DFT results

| crystal | space group | case | method | remark | surface energy [J/m²] | observed |
|---|---|---|---|---|---|---|
| (0001)-oriented rhombohedral Au-Ag-Sn compound Au₆AgSn₈ surface | R3̄ | 12.5 Å film | N12 | doubtful: it includes the strain energy of another functional's geometry | 0.19 | - |
| (010)-oriented monoclinic tantalum niobium molybdenum phosphide TaNbMoP₃ surface | Cm | 6.5 Å film | PET-OMat-S (machine-learned potential) | - | 2.24 | - |
| (110)-oriented tetragonal Zr-Ti compound ZrTi₄ surface | I4/m | 13.9 Å film | HSE06 | doubtful: it includes the strain energy of another functional's geometry | 1.98 | - |
| Ru3RhAl4 | I4/mmm | (100) surface, 6.3 Å film | LDA | doubtful: it includes the strain energy of another functional's geometry | 2.80 | - |
| (112̄0)-oriented hexagonal Ca-In compound CaIn₂ surface | P6₃/mmc | 7.3 Å film | vdW-DF | doubtful: it includes the strain energy of another functional's geometry | 0.64 | - |
| Nb | Cccm | (001) surface, 14.4 Å film | EAM (force field) | - | 1.80 | Nb (Im-3m): mean surface energy 2.1 J/m² (high temperature, printed temperature unit doubtful) |
| (101)-oriented rutile stannic oxide surface | - | 5.3 Å film | SevenNet-l3i5 (machine-learned potential) | - | 1.30 | - |
| (110)-oriented tetragonal Sc₅GeTe₄ surface | I4/m | 12.9 Å film | optPBE-vdW | doubtful: it includes the strain energy of another functional's geometry | 0.61 | - |
| (100)-oriented tetragonal magnesium zinc selenide MgZn₂Se₃ surface | I4̄m2 | 4.0 Å film | PET-OMat-S (machine-learned potential) | - | 0.28 | - |
| (101̄0)-oriented trigonal Ni-Cu compound Ni₂Cu₇ surface | P3̄1m | 7.5 Å film | HSE06 | doubtful: it includes the strain energy of another functional's geometry | 1.79 | - |
| (100)-oriented orthorhombic La-Cu compound La₃Cu surface | Imm2 | 9.0 Å film | HSE06 | doubtful: it includes the strain energy of another functional's geometry | 0.84 | - |
| (101)-oriented tetragonal Nb-Al-Sn compound Nb₅AlSn₂ surface | I4/mcm | 11.6 Å film | r²SCAN | - | 1.94 | - |
| (101̄0)-oriented hexagonal Hf-Cu-Al compound HfCu₂Al surface | P6₃/mmc | 7.2 Å film | PBEsol | - | 2.47 | - |
| (110)-oriented tetragonal Pd-Au-Bi compound Pd₅Au₄Bi surface | P4/mmm | 9.5 Å film | WC | doubtful: it includes the strain energy of another functional's geometry | 1.15 | - |
| (100)-oriented monoclinic barium indium gallium germanide BaInGa₂Ge surface | C2 | 9.7 Å film | AM05 | doubtful: it includes the strain energy of another functional's geometry | 0.51 | - |
| (100)-oriented tetragonal V-Cr compound VCr₈ surface | I4/mmm | 8.5 Å film | r²SCAN | doubtful: a missing or small moment may come from starting with too little spin, or none | 4.04 | - |